Simulation summary

C5H10N2O6 (P2_1, monoclinic) (pressurized to 4 GPa) was studied in r²SCAN+D3(BJ), where its distance from O to its farthest first-shell neighbor equals 1.267 Å and its relative volume variation equals -13.82 %.
Within r²SCAN, SiGe5O12 (Cm, monoclinic) (pressurized to 6 GPa) is found to have a distance from O to its farthest first-shell neighbor of 1.766 Å and a relative volume variation of -12.06 %.
Within HSE06+D3, LiH3O2 (C2/m) (+1.5% biaxial strain in the (001) plane) is found to have a distance from O to its farthest first-shell neighbor of 1.002 Å and a strain perpendicular to the (001) plane of -1.552 %.
Within r²SCAN, PbHfSiO5 (C2/c) (+1.5% biaxial strain in the (100) plane) is found to have a distance from O to its farthest first-shell neighbor of 2.020 Å and a strain perpendicular to the (100) plane of -0.675 %.
orthopyroxene MgGeO3 ((001) plane strained biaxially by -1.5%) was studied in HSE06, where its distance from O to its farthest first-shell neighbor equals 1.799 Å and its strain perpendicular to the (001) plane equals 1.303 %.
Mo2O2ICl7 (P1) (+1.5% biaxial strain in the (100) plane) was studied in r²SCAN+rVV10, where its distance from O to its farthest first-shell neighbor equals 1.697 Å and its strain perpendicular to the (100) plane equals -0.551 %.
Within r²SCAN, karrooite (MgTi2O5) (Cmcm, orthorhombic) ((010) plane strained biaxially by -1.6%) is found to have a distance from O to its farthest first-shell neighbor of 2.192 Å and a strain perpendicular to the (010) plane of 1.393 %.
Within HSE06, ZnNbVO6 (Cm, monoclinic) (-2% uniaxial deformation along [100]) is found to have a distance from O to its farthest first-shell neighbor of 2.048 Å and a strain averaged over the two transverse directions of 0.652 %.
Within HSE06, Ba2SrWO6 (C2/m, monoclinic) ((010) plane strained biaxially by +0.75%) is found to have a distance from O to its farthest first-shell neighbor of 1.931 Å and a strain perpendicular to the (010) plane of -0.645 %.
chlorothiazide form I (C7H6ClN3O4S2) was studied in HSE06+D3, where its distance from O to its farthest first-shell neighbor equals 1.427 Å.
CuV2O6 (P-1) (+1% uniaxial strain along [001]) was studied in HSE06, where its distance from O to its farthest first-shell neighbor equals 1.982 Å.
Ta2O5 (Pbam, orthorhombic) (+1% uniaxial deformation along [100]) was studied in r²SCAN, where its distance from O to its farthest first-shell neighbor equals 2.049 Å.